Calculations on ordered Cd0.75Hg0.25Se0.25S0.5Te0.25 in Cm with HSE06 yield an average distance from Se to its 4 nearest neighbors of 2.671 Å and an average distance from S to its 4 nearest neighbors of 2.586 Å.

Calculations on CuGaTeSe in Cc with r2SCAN yield an average distance from Se to its 4 nearest neighbors of 2.439 Å and an average distance from Te to its 4 nearest neighbors of 2.596 Å.

Calculations on Mg2Zn4Se3S2Te in P1 with r2SCAN yield an average distance from Se to its 4 nearest neighbors of 2.504 Å.

With PBEsol, we obtain for ordered ZnTe0.25Se0.75 in Cm an average distance from Se to its 4 nearest neighbors of 2.469 Å and an average distance from Te to its 4 nearest neighbors of 2.617 Å.